{"compound": "rhodium", "space_group": "Fm-3m", "system": "kink in a step parallel to the [1-10] direction on the (110) facet, unreconstructed, from the vicinal (15 17 -3) surface with kinks 8.0 Å apart and terraces 10.1 Å wide", "method": "DFT-PBEsol", "remark": "the same calculation in r2SCAN+rVV10 missed its lab check; not converged with the slab's thickness or the k-mesh", "mean distance between thermal kinks (estimated at 25 °C for independent kinks) [nm]": 9600, "mean distance between thermal kinks (estimated at 200 °C for independent kinks) [nm]": 150, "mean distance between thermal kinks (estimated at 400 °C for independent kinks) [nm]": 19}